When a vacuum-separated HfO2 (100) slab containing 6 cation planes and constructed from the nonpolar orthorhombic structure (space group Pbcn) (indexed with a = 4.9 Å, b = 5.7 Å, c = 5.2 Å, clean slab biaxially strained by -3%) is calculated with r²SCAN+rVV10 (remark: not checked against measurements; it may have no barrier to the lower form; only metastable), the spacing between cation layers 1 and 2 (counted from the face with the higher vacuum level) is 2.703 Å, the spacing between cation layers 2 and 3 (counted from the face with the higher vacuum level) is 2.501 Å, the spacing between cation layers 3 and 4 (counted from the face with the higher vacuum level) is 2.510 Å, the spacing between cation layers 4 and 5 (counted from the face with the higher vacuum level) is 2.611 Å and the spacing between cation layers 5 and 6 (counted from the face with the higher vacuum level) is 2.202 Å.
We ran r²SCAN+rVV10 on a free-standing (100)-cut membrane of rutile-structured TiO2 (P42/mnm) comprising 6 cationic layers (2×2 cell with per-face substitution 1 × (3 O ⟶ 2 N), 54 Å² cell area) (remark: not checked against measurements) and found that its spacing between cation layers 1 and 2 (counted from the face with the higher vacuum level) is 2.297 Å, its spacing between cation layers 2 and 3 (counted from the face with the higher vacuum level) is 2.338 Å, its spacing between cation layers 3 and 4 (counted from the face with the higher vacuum level) is 2.292 Å, its spacing between cation layers 4 and 5 (counted from the face with the higher vacuum level) is 2.331 Å and its spacing between cation layers 5 and 6 (counted from the face with the higher vacuum level) is 2.295 Å.
When a free-standing (110)-cut membrane of rutile-structured GeO2 (P42/mnm) comprising 4 cationic layers (2×1 slab model with a 36 Å² cross section, 2 NH3 added to each of its two faces) is calculated with r²SCAN+rVV10 (remark: not checked against measurements), the spacing between cation layers 1 and 2 (counted from the surface, mean of both faces) is 3.116 Å and the spacing between cation layers 2 and 3 (counted from the surface, mean of both faces) is 3.112 Å.